r2SCAN run on orthorhombic Hf5In3 (space group Cmmm), neutral In vacancy (next to 8 Hf and 4 In), 32-atom cell finished: avg. 1NN radial relaxation around the defect (+ outward, − inward) = -0.024 Å, largest displacement of a host atom = 0.060 Å
WC run on monoclinic ZrTi2GeO8 (space group Cm), neutral native Ti interstitial, 36-atom cell, from the pure elements (remark: doubtful: it includes the strain energy of another functional's geometry) finished: formation enthalpy = 0.29 eV
r2SCAN+SOC run on monoclinic MgCdZnTe3 (space group Cm) finished: hole eff. mass (directional harmonic avg.) = 0.259 m0
r2SCAN run on trigonal In3GaAl4P8 (space group P3m1), Zn on the Ga site, 1 in 4 finished: cell parameter a = 3.964 Å, c-axis lattice parameter = 26.27 Å, mean dopant–neighbour distance over the 4 closest atoms = 2.397 Å, ΔV/V (per-atom volumes) = -0.221 %